Calculated properties

1. bare GaSb(110), etch step *SbH2 + *SbH → *Sb + SbH3(g) (SbH3 forming from SbH2 and a neighbouring SbH; once the site has reacted with 3 HCl), 1.58 nm² cell: r2SCAN+rVV10 (remark: the path doesn't form the gaseous product; charges from the smooth valence density) atoms-in-molecules charge on the reacting hydrogen atom in the transition structure -0.34 e
2. baddeleyite-type hafnium dioxide, fluorine-sulfur pair (F_{i}–S_{O}), charge 0, spin 1/2, on the O site with 3 Hf at a mean 2.08 Å, about C1 symmetry, nucleus: Hf with 6 O at 2.12 to 2.31 Å, 1 F at 2.24 Å and 1 S at 2.45 Å, 2.45 Å from the atom with the most spin: r2SCAN on HSE06 geometries (remark: this charge is never the stable one) net unpaired spin inside the atomic Voronoi polyhedron 0.015 electrons
3. surface step Co(CO)3(NO)(ads) → Co(CO)3(ads) + NO(ads) on Co/Si-terminated CoSi(100) with a preadsorbed I coverage of 4.3 nm⁻², supercell area of 1.17 nm²: rev-vdW-DF2 (remark: this method missed its lab check on clean surfaces' barriers; the surface itself rearranges; an adsorbed state may be short-lived) reaction barrier measured from the adsorbed reactant 0.54 eV
4. hexagonal niobium disilicide (space group P6222, hexagonal), sodium-for-silicon substitution: DFT (r2SCAN) (remark: not checked against measurements) defect formation energy of dissolved Na, chemical potentials fixed by bulk Na and bulk Si 3.19 eV
5. the reaction H2O* → OH* + H* on Ru(10-15) precovered with 1.8 acac per nm², 1.69 nm² cell, acac: acetylacetonate: r2SCAN+rVV10//rev-vdW-DF2 (remark: the same calculation in rev-vdW-DF2 missed its lab check on clean surfaces' barriers; the clean surface's cell may differ in width) change in apparent activation energy relative to the clean surface, both measured from the gas phase 0.22 eV
6. antipolar orthorhombic (Pbca) Hf0.5Zr0.5O2 with Sr on 3.12% of the cation sites and compensating vacancies on 1.56% of the O sites, clamped to the polar phase's (111) plane at -2% biaxial strain, in its own lowest orientation, one quasi-random Zr16Hf15SrO63 cell: DFT (LDA) (remark: not checked against measurements) shortest lattice parameter of the pseudocubic cell 4.948 Å, intermediate pseudocubic lattice parameter 5.012 Å, longest pseudocubic lattice parameter 5.165 Å
7. (110) CuCl, reaction Cu* + N2H4(g) → Cu(N2H4)* at a top Cu atom (originally bonded to 3 Cl), 1.60 nm² supercell: HSE06-D3(BJ)//r2SCAN+rVV10 (remark: not checked against measurements; the whole slab distorted, so it may not be the real surface) ΔE_rxn for the ligand-uptake step -0.84 eV
8. amorphous InGaZnO_x (In/Ga/Zn molar ratio 1/3/2), O atom (bonded to 2 Ga and 2 Zn; 3.24 Å from the defect) at an O vacancy (charge +2; the missing O was bonded to 1 In, 1 Ga and 2 Zn; nearest metals Ga at 1.9 Å, Zn at 2.3 Å, Zn at 2.3 Å, In at 2.8 Å and Zn at 3.4 Å): LAK on r2SCAN geometries (remark: such values missed their lab check; a learned potential made the glass) C_Q(¹⁷O) 2.59 MHz
9. H3PO4(aq) cleavage of the Si-O linkage in SiF3-OAl(OH)3⁻, a cluster representing Al silicate, associative attack at 1 molar etchant, with 3 more water molecules included explicitly: LC-ωPBE-D3(BJ)/SMD//B3LYP-D4 (remark: this method missed its lab check; the metal has fewer neighbors than in many solids, so may react far more easily than its film; the metal may hold too few waters; forms with a further bridge, which can be much lower, were left out) ΔG‡(25 °C, largest rise from reactants or any earlier minimum) 38.0 kJ/mol, decadic logarithm of the Eyring–Polanyi rate per bond in s⁻¹ at 25 °C with etchant at 1 mol dm⁻³ 6.1
10. amorphous indium gallium oxide with an atomic In:Ga ratio of 1:5, Ga atom (bonded to 4 O; 3.43 Å from the defect) at interstitial H (charge +1; as a hydroxyl; nearest metals Ga at 2.3 Å, Ga at 2.6 Å, Ga at 2.8 Å, Ga at 2.8 Å and Ga at 2.8 Å): LAK on r2SCAN geometries (remark: such values missed their lab check; a learned potential made the glass) ⁷¹Ga quadrupolar coupling constant C_Q 12.9 MHz
11. clean Ni(100), etch step CCl4(g) → CCl (on 4 Ni) + 3 Cl (each on 4 Ni) (CCl4 breaking its C-Cl bond), 0.96 nm² supercell: r2SCAN+rVV10 (remark: not checked against measurements) ΔE_rxn (separated reactants → product) -9.01 eV
12. gas-phase proton-transfer reaction Al(CH3)(OH)Cl + H2O → Al(OH)2Cl + CH4: transition-state theory with Eckart tunneling on CCSD(T)//ωB97X-D3(BJ) (remark: the same calculation in ωB97M-V missed its lab check on rates) log10 of the high-pressure-limit rate constant (cm³ molecule⁻¹ s⁻¹) at 100 °C -13.9, log10 of the high-pressure-limit rate constant (cm³ molecule⁻¹ s⁻¹) at 200 °C -13.8, log10 of the high-pressure-limit rate constant (cm³ molecule⁻¹ s⁻¹) at 300 °C -13.7, log10 of the high-pressure-limit rate constant (cm³ molecule⁻¹ s⁻¹) at 400 °C -13.6
13. tetragonal BaTiO3 (space group P4mm), Li on Ba's site: hybrid DFT (HSE06) (remark: the perfect host is probably unstable at 0 K) nearest-neighbour Li–O distance, charge state +1 1.96 Å, distance of the Li atom from the lattice site, charge +1 0.89 Å, nearest-neighbour Li–O distance, charge state -1 2.06 Å, distance of the Li atom from the lattice site, charge -1 1.15 Å
14. Cu at the coincidence interface of Ir(111) with N-terminated WC-type TaN(0001), one solute atom per 1.02 nm², matched at 16:13 surface cells, rotated by 13.9°, TaN strained by 2.7% and 2.7%: DFT (r2SCAN) (remark: not checked against measurements; an idealized interface, with no sites tried inside the TaN; the fracture surfaces are metastable) ΔE_seg^s, bulk Ir substitutional site → TaN fracture surface (negative if segregation is favored) 0.12 eV
15. amorphous indium gallium oxide with an atomic In:Ga ratio of 1:2, O atom (bonded to 2 In and 1 Ga; 2.92 Å from the defect) at an O vacancy holding two H (charge 0; as two H on metals; the missing O was bonded to 3 Ga; nearest metals Ga at 1.9 Å, Ga at 2.3 Å, Ga at 2.7 Å, Ga at 3.0 Å and Ga at 3.3 Å): DFT (r2SCAN) (remark: such values missed their lab check; a learned potential made the glass; includes a lasting rearrangement of the glass) C_Q(¹⁷O) 4.79 MHz, asymmetry parameter η of the electric field gradient tensor 0.56
16. near-interface O interstitial in the o-Hf0.5Zr0.5O2(100)/a-SiO2 stack, 1.6 Å into the orthorhombic Hf0.5Zr0.5O2 from interface 2, bonded to 2 Hf + 1 O + 1 Zr at charge +2, bonded to 1 Hf + 2 Zr at charge -2: DFT (r2SCAN) (remark: one site in one model; shallow levels aren't counted; includes a wider rearrangement of the stack; the defect moves or rebonds away from this site) lowest-formation-energy charge state at the VBM of orthorhombic Hf0.5Zr0.5O2 1 e, most stable charge state for EF at the conduction band minimum of orthorhombic Hf0.5Zr0.5O2 -2 e